With HSE06-D3(BJ)//r2SCAN+rVV10 with a ωB97M-V cluster correction, we obtain for the etch step (*O)3SiF + HF(g) → (*O)2SiF2 + *OH (HF breaking the Si-O back bond; biaxially strained by +2%) on single-silanol-terminated (101) surface of α-cristobalite SiO2 with a hydroxyl density of 4.9 nm⁻² (simulation box with 1.70 nm² in-plane area) (remark: not checked against measurements) an adsorption energy before reaction (negative if bound) of -0.71 eV and a reaction energy (from the separated reactants to the product) of -0.07 eV. With rev-vdW-DF2//r2SCAN+rVV10, we obtain for the etch step (*N)2(*NH)SiF + HCl(g) → (*N)2SiClF···*NH2 (HCl adding across the Si-N back bond (to *NH)) on β-Si3N4(0001) with surface group densities of 6.0 nm⁻² for OH and 6.0 nm⁻² for NH (simulation box with 1.50 nm² in-plane area) (remark: not checked against measurements; the surface is metastable, as it has a lower form) an adsorption energy before reaction (negative if bound) of -0.34 eV. Calculations on the reaction O-AlEt2* + OH → O-AlEt(OH)* + Et (ligand's substitution by a radical; following O-H* + AlEt3 → O-AlEt2* + C2H6; the grafted Al is bonded to one O and one OH of the surface) on hydroxyl-covered α-Al2O3(0001) surface bearing 15.3 bridging OH groups nm⁻² (slab model with a 1.37 nm² lateral cell) with rev-vdW-DF2//r2SCAN+rVV10 (remark: not checked against measurements; an electron probably moves on adsorption; the surface has already gained unpaired spins) yield an adsorption energy before reaction (negative if bound) of -2.27 eV. Calculations on the etch step (*Ge)Ge(OH)3 + HF(g) → *GeH + GeF(OH)3(g) (HF breaking the last Ge-Ge back bond; once the site has reacted with 2 H2O) on Ge(111) with a single hydrogen atom chemisorbed on each first-layer germanium atom (simulation box with 1.25 nm² in-plane area) with HSE06-D3(BJ)//r2SCAN+rVV10 (remark: not checked against measurements) yield an adsorption energy before reaction (negative if bound) of -0.51 eV. With r2SCAN+rVV10, we obtain for the reaction Ga(CH3)3(g) → Ga(CH3)2* + CH3* (dissociative adsorption) at two neighbouring atoms of a step's edge (bare Si and bare Si) on Si(001)-(2×1) with SB steps lacking rebonded edge atoms and H passivation away from the reaction site (slab model with a 4.73 nm² lateral cell) (remark: not checked against measurements; its electronic state is in doubt) an adsorption energy before reaction (negative if bound) of -0.47 eV. With HSE06-D3(BJ)//r2SCAN+rVV10 with a ωB97M-V cluster correction, we obtain for the reaction Ga(CH3)3(g) + H* → Ga(CH3)2* + CH4(g) (exchange with a surface group; the two bonds swap partners) at a surface Ge atom next to Si on H-terminated Si(001)-(2×1) (simulation box cross-sectional area: 2.36 nm2) (remark: not checked against measurements) an adsorption energy before reaction (negative if bound) of -0.48 eV, a reaction energy (from the separated reactants to the separated products) of -1.14 eV, a reaction energy (from the separated reactants to the adsorbed products, before desorption) of -1.31 eV and a desorption energy of the gaseous product of 0.18 eV. Calculations on the ligand transfer F* + SiHCl(CH3)2 → H* + SiFCl(CH3)2, which hands H to a top Al atom (originally bonded to 5 F) on surface site with coordination number 5 on α-AlF3(01-12) (periodic surface cell, 1.92 nm² in area) with HSE06-D3(BJ)//r2SCAN+rVV10 (remark: not checked against measurements) yield an adsorption energy before reaction (negative if bound) of -1.04 eV, a reaction energy (from the separated reactants to the separated products) of 0.83 eV and a reaction energy (from the separated reactants to the adsorbed products, before desorption) of 1.03 eV.